Computed values

Calculations on the (101) surface of Ta5Nb2 [I4/mmm] (9.7 Å film) with r2SCAN+SOC yield a DOS near E_F (about ±0.2 eV) of 1.031 states/eV per atom.

Calculations on InZr₅ [Cmmm] with vdW-DF3-opt2 yield a DOS near E_F (about ±0.2 eV) of 1.184 states/eV per atom.

Calculations on the (110) surface of Rh5Zn4Si [P4/mmm] (8.3 Å film) with rev-vdW-DF2 yield a DOS near E_F (about ±0.2 eV) of 0.623 states/eV per atom.

Calculations on the Ag₅BiTe₆ (010) surface [C2/m] (slab thickness = 12.4 Å) with HSE06 yield a DOS near E_F (about ±0.2 eV) of 0.531 states/eV per atom.

With TASK, we obtain for the HfRu₄Zr₅ (110) surface [P4/mmm] (slab thickness = 4.6 Å) (remark: doubtful) a DOS near E_F (about ±0.2 eV) of 0.685 states/eV per atom.

With rev-vdW-DF2, we obtain for CrGaRuV [F-43m] (remark: doubtful) a DOS near E_F (about ±0.2 eV) of 0.761 states/eV per atom, a ⟨v_F⟩ of 2.124 10⁵ m/s, a spin polarisation near the Fermi level of -81.78 % and a maximum site-projected spin moment of 2.066 μB.

With r2SCAN+D3(BJ)+SOC, we obtain for a 2D sheet of Ga₄S₃Te₃ [Cm] (2-layer-thick film) a DOS near E_F (about ±0.2 eV) of 0.149 states/eV per atom.

Calculations on Au₃Rh₂Zn₄ [P-3m1] with vdW-DF3-opt1 yield a DOS near E_F (about ±0.2 eV) of 0.258 states/eV per atom.

With r²SCAN, we obtain for the (100) surface of YB [Cmcm] (8.8 Å film) a DOS near E_F (about ±0.2 eV) of 0.631 states/eV per atom.

Calculations on Mo₃NbW₂ [Cmmm] with r2SCAN+SOC yield a DOS near E_F (about ±0.2 eV) of 0.441 states/eV per atom.

Calculations on a (0001) thin film of Co₂Si₃ (t ≈ 9 Å, outermost Si atoms replaced with Al) with PBEsol yield a DOS near E_F (about ±0.2 eV) of 0.291 states/eV per atom.

With rVV10, we obtain for a (11-20) thin film of C₂Y₃ (ca. 7 Å thick) a DOS near E_F (about ±0.2 eV) of 0.481 states/eV per atom.

With WC, we obtain for the AgMg₅Sn₄ (110) surface [P4/mmm] (slab thickness = 7.0 Å) (remark: doubtful) a DOS near E_F (about ±0.2 eV) of 0.495 states/eV per atom.

With r²SCAN, we obtain for the (110) surface of Ag3Cu2 [I4/mmm] (5.9 Å film) (remark: doubtful) a DOS near E_F (about ±0.2 eV) of 0.325 states/eV per atom.

Calculations on the Pd₃Ti₅ (110) surface [P4/mmm] (slab thickness = 8.2 Å) with N12 yield a DOS near E_F (about ±0.2 eV) of 1.394 states/eV per atom.

Calculations on the Ag₂CuSnTe₄ (100) surface [I-42m] (slab thickness = 12.2 Å) with PBEsol yield a DOS near E_F (about ±0.2 eV) of 0.427 states/eV per atom.